{"compound": "N₂O on an otherwise clean Al(111) surface", "system": "non-dissociative adsorption, θ = 0.91 nm⁻²", "method": "rev-vdW-DF2", "remark": "at best metastable, as a reacted form is lower in r2SCAN+rVV10", "shortest adsorbate–surface O–Al distance [Å]": 1.92}
{"compound": "O adatom on O-precovered (13.0 per nm²), Al-terminated RuAl(100)", "system": "slab area 1.07 × 10⁻¹⁴ cm² per cell", "method": "rev-vdW-DF2", "remark": "the surface itself rearranges; the layer rearranges into a lower form than its reference; may include a further rebuilding of the surface", "shortest O-Al distance (adsorbate O, surface Al) [Å]": 1.77, "shortest O-Ru distance (adsorbate O, surface Ru) [Å]": 2.31}